[r2SCAN+rVV10] LaAgTeS (R-3m): mass density = 6.09 g/cm3
[DFT (r2SCAN)] InAu2Cu2 (C2/m): EFG V_zz (Cu) = 1.55 ×10²¹ V/m², Cu quadrupolar asymmetry parameter η_Q = 0.57, unsigned quadrupole coupling constant (QCC) of Cu = 8.22 MHz, frequency of the uppermost Cu NQR line = 4.33 MHz, EFG V_zz (In) = 4.83 ×10²¹ V/m², In quadrupolar asymmetry parameter η_Q = 0.34
[DFT (r2SCAN)] TaAlEuO5 (C2/c): spontaneous magnetization = 0.77 T
[r2SCAN+rVV10] UCsH2Cl8 (P-1): magnetic moment at the U site = 1.09 μ_B